Computed values

According to the study of a defect in HSE06 (with r2SCAN's lattice and size correction), a S substitutional on As in Al2ZnMgAs2Te2 (Pmc2_1) has a HSE06 depth of the S donor level below the CBM of 0.27 eV, a defect acceptor ionization energy EA − EV calculated with HSE06 of 1.96 eV and a deepest defect energy level above the VBM or below the CBM, whichever is closer (DFT-HSE06) of 0.27 eV.
According to a hydrogen-like model (on r2SCAN+rVV10's band mass), a S substitutional on As in Al4GaAs5 (Cmc2_1) (remark: a hydrogen-like estimate) has a HSE06 depth of the S donor level below the CBM of 0.05 eV and a deepest defect energy level above the VBM or below the CBM, whichever is closer (DFT-HSE06) of 0.05 eV.